a free pair of neutral chromium and barium atoms (lowest state identified, atoms colliding head-on, vs. initial relative kinetic energy) was studied in scalar-relativistic PBE0 (remark: not checked against measurements), where its minimum approach distance at an energy of 1 eV equals 2.273 Å, its minimum approach distance at an energy of 3 eV equals 1.965 Å, its minimum approach distance at an energy of 10 eV equals 1.657 Å, its minimum approach distance at an energy of 30 eV equals 1.394 Å, its minimum approach distance at an energy of 100 eV equals 1.107 Å and its minimum approach distance at an energy of 300 eV equals 0.864 Å.

Within scalar-relativistic CCSD(T), a free pair of neutral boron and rhodium atoms (lowest state identified, atoms colliding head-on, vs. initial relative kinetic energy) (remark: not checked against measurements) is found to have a minimum approach distance at an energy of 1000 eV of 0.3823 Å and a minimum approach distance at an energy of 3000 eV of 0.2429 Å.

a free pair of neutral oxygen and titanium atoms (lowest state identified, atoms colliding head-on, vs. initial relative kinetic energy) was studied in scalar-relativistic PBE0 (remark: not checked against measurements), where its minimum approach distance at an energy of 1000 eV equals 0.3619 Å and its minimum approach distance at an energy of 3000 eV equals 0.2231 Å.

Within scalar-relativistic PBE0, an isolated pair of neutral Ar and Bi atoms (lowest electronic state found, head-on collision, by centre-of-mass energy) (remark: not checked against measurements; lacks spin-orbit coupling, which matters here) is found to have a minimum approach distance at an energy of 1 eV of 2.684 Å, a minimum approach distance at an energy of 3 eV of 2.224 Å, a minimum approach distance at an energy of 10 eV of 1.820 Å, a minimum approach distance at an energy of 30 eV of 1.507 Å and a minimum approach distance at an energy of 100 eV of 1.174 Å.

Within scalar-relativistic ωB97M-V, an isolated pair of neutral O and Mo atoms (lowest electronic state found, head-on collision, by centre-of-mass energy) (remark: not checked against measurements) is found to have a minimum approach distance at an energy of 1000 eV of 0.437 Å and a minimum approach distance at an energy of 3000 eV of 0.2853 Å.

Within scalar-relativistic MP2, a free pair of neutral vanadium and manganese atoms (lowest state identified, atoms colliding head-on, vs. initial relative kinetic energy) (remark: not checked against measurements; less sure, as one determinant describes the pair poorly; far from CCSD(T), as second order isn't enough) is found to have a minimum approach distance at an energy of 3 eV of 1.194 Å and a minimum approach distance at an energy of 10 eV of 1.141 Å.

a free pair of neutral carbon and palladium atoms (lowest state identified, atoms colliding head-on, vs. initial relative kinetic energy) was studied in scalar-relativistic MP2 (remark: not checked against measurements), where its minimum approach distance at an energy of 1 eV equals 1.290 Å, its minimum approach distance at an energy of 3 eV equals 1.247 Å, its minimum approach distance at an energy of 10 eV equals 1.145 Å, its minimum approach distance at an energy of 30 eV equals 0.994 Å, its minimum approach distance at an energy of 100 eV equals 0.797 Å and its minimum approach distance at an energy of 300 eV equals 0.614 Å.

a free pair of neutral zinc and lutetium atoms (lowest state identified, atoms colliding head-on, vs. initial relative kinetic energy) was studied in scalar-relativistic MP2 (remark: not checked against measurements), where its minimum approach distance at an energy of 1 eV equals 2.263 Å, its minimum approach distance at an energy of 10 eV equals 1.657 Å, its minimum approach distance at an energy of 30 eV equals 1.368 Å and its minimum approach distance at an energy of 100 eV equals 1.092 Å.

a free pair of neutral nitrogen and antimony atoms (lowest state identified, atoms colliding head-on, vs. initial relative kinetic energy) was studied in scalar-relativistic Hartree-Fock (remark: not checked against measurements), where its minimum approach distance at an energy of 1 eV equals 1.673 Å, its minimum approach distance at an energy of 3 eV equals 1.562 Å, its minimum approach distance at an energy of 10 eV equals 1.375 Å, its minimum approach distance at an energy of 30 eV equals 1.175 Å, its minimum approach distance at an energy of 100 eV equals 0.907 Å and its minimum approach distance at an energy of 300 eV equals 0.669 Å.

Within scalar-relativistic Hartree-Fock, a free pair of neutral boron and manganese atoms (lowest state identified, atoms colliding head-on, vs. initial relative kinetic energy) (remark: not checked against measurements) is found to have a minimum approach distance at an energy of 3 eV of 1.531 Å, a minimum approach distance at an energy of 10 eV of 1.218 Å, a minimum approach distance at an energy of 30 eV of 0.929 Å, a minimum approach distance at an energy of 100 eV of 0.694 Å, a minimum approach distance at an energy of 300 eV of 0.501 Å and a minimum approach distance at an energy of 1000 eV of 0.3122 Å.

an isolated pair of neutral H and W atoms (lowest electronic state found, head-on collision, by centre-of-mass energy) was studied in scalar-relativistic r2SCAN (remark: not checked against measurements; lacks spin-orbit coupling, which matters here), where its minimum approach distance at an energy of 1 eV equals 1.194 Å, its minimum approach distance at an energy of 3 eV equals 1.118 Å, its minimum approach distance at an energy of 10 eV equals 0.961 Å, its minimum approach distance at an energy of 30 eV equals 0.765 Å and its minimum approach distance at an energy of 100 eV equals 0.544 Å.

a free pair of neutral yttrium and osmium atoms (lowest state identified, atoms colliding head-on, vs. initial relative kinetic energy) was studied in scalar-relativistic LDA (remark: not checked against measurements; lacks spin-orbit coupling, which matters here), where its minimum approach distance at an energy of 1 eV equals 1.651 Å, its minimum approach distance at an energy of 3 eV equals 1.611 Å, its minimum approach distance at an energy of 10 eV equals 1.515 Å, its minimum approach distance at an energy of 30 eV equals 1.368 Å and its minimum approach distance at an energy of 100 eV equals 1.154 Å.